First-principles data

r2SCAN predicts that a F dopant on an O site paired with an O vacancy (F_O–V_O) in HfO2 [Pca21, orthorhombic] (lowest-energy structure on the migration pathway) (remark: the pair may not be bound; a rival form or path lies close; not checked against measurements) has a P_min (q = +3, E_F at VBM), lowest principal value of the elastic dipole tensor P_ij (P > 0 for expansion) of -3.7 eV, a middle eigenvalue of the elastic dipole tensor, charge state +3, E_F at the valence band maximum (positive for lattice expansion) of 4.7 eV and a maximum eigenvalue of the elastic dipole tensor P_ij for q = +3 and E_F = E_VBM (positive = expansive) of 7.4 eV.